clean GaAs(111)A-(2×2) surface, reaction GaCl3(g) → GaCl2* + Cl* (dissociative adsorption; GaCl2 goes to the As atom and Cl to the Ga atom) at two bonded surface atoms (bare Ga and bare As), 1.66 nm² simulation cell
functional: r2SCAN+rVV10
remark: this method missed its lab check on barriers; other bonds change too
activation energy for the back reaction: 0.80 eV

Si vacancy near the Al2O3/Si(001) interface, 1.8 Å into the Si from interface 2, the lower (001) face of Si against Al2O3, at a site bonded to 4 Si
functional: HSE06
remark: one site in one model; a metastable level; includes a wider rearrangement of the stack; not converged with the cell's size; this method missed its lab check; includes rebonding
optical (vertical) transition level ε_opt(+2→+1) above the valence band edge of Si: 1.53 eV
ionic relaxation energy in charge state +1 after a vertical transition from charge state +2: 1.08 eV
optical (vertical) transition level ε_opt(+1→+2) above the valence band edge of Si: 0.03 eV
ionic relaxation energy in charge state +2 after a vertical transition from charge state +1: 0.43 eV
configuration-coordinate difference ΔQ between the +2 and +1 charge states: 14.3 amu^½ Å